Formula	Symmetry	System	Theory	Remark	Result	experimental value
ordered WSe$_{1.5}$Te$_{0.5}$	P3m1	$\mathrm{Mo_{W}}$ (next to 6 Se), 1 in 8	r²SCAN+rVV10	doubtful: it includes the strain energy of another functional's geometry	ΔE$_{sub}$ -0.48 eV	-
Bi$_2$Na$_2$S$_3$Te	Cm	-	GGA-PBE	-	volume 26.7 A^3/atom	-
ZnCdSSe	P3m1	(11$\bar{2}$0) face, 4.0 Å film	LDA	doubtful: it includes the strain energy of another functional's geometry	E$_{surf}$ 0.44 J/m^2	-
NbMnP$_2$	P$\bar{3}$m1	(10$\bar{1}$0) face, 5.6 Å film	GGA-PBEsol	-	mean NN distance 2.357 Å; vertical distance between the film's topmost and bottommost nuclei 4.920 Å; min. internuclear distance 2.329 Å	-
SnTiSe$_4$	P2/m	$\mathrm{Bi_{Sn}}$, 1 in 4	LDA	-	ΔE$_{sub}$ 0.40 eV	-
W$_3$Ge$_2$Si$_4$	C2/m	(010) face, 4.6 Å film	PET-MAD-S 1.6 (machine-learned potential)	-	E$_{surf}$ 1.96 J/m^2	-
Y$_2$La$_4$O$_9$	C2/m	(100) face, 13.5 Å film	LDA	-	ionization potential 4.11 eV	-
rutile VO$_2$	P4$_2$/mnm	(001) face, 5.7 Å film	RPBE	-	vacuum work function 4.75 eV	VO2 (P21/c): work function = 4.81 eV